DFT results

| compound | functional | remark | result |
|---|---|---|---|
| Pm-3m FeNi3(110) on P63mc AlN(11-20) | r2SCAN+rVV10 | this method failed a lab check: work of separation | separation work 2.42 J m-2 |
| hexagonal CaIn2P2(0001)/orthorhombic BaSiO3(001) | r2SCAN+rVV10 | - | separation work 0.687 J m-2; shortest film–substrate distance 2.19 Å; interface dipole barrier 2.02 eV |
| bcc Cs(110)/trigonal La2O2S(01-11) | r2SCAN+rVV10 | this method failed a lab check: work of separation | separation work 0.220 J m-2 |
| cubic La(100)/hexagonal WC(10-11) | r2SCAN+rVV10 | - | separation work 3.24 J m-2; shortest film–substrate distance 2.65 Å; ΔΦ (La relative to WC) -1.36 eV |
| scheelite-type CaZnF4(001)/cubic Si(100) | r2SCAN+rVV10 | - | separation work 1.22 J m-2; shortest film–substrate distance 1.67 Å; interface dipole barrier -0.744 eV |
| Pm-3m PrHg(111) on Pbcm PbO(100) | r2SCAN+rVV10 | this method failed a lab check: work of separation | separation work 0.774 J m-2 |
| NaCl-type LaBi(100)/zircon-type HfSiO4(110) | r2SCAN+rVV10 | this method failed a lab check: work of separation | separation work 0.618 J m-2 |
| monoclinic HfSe3(001)/orthorhombic antiperovskite Ba3GeO(010) | r2SCAN+rVV10 | - | separation work 0.959 J m-2; shortest film–substrate distance 3.20 Å; interface dipole barrier 3.06 eV |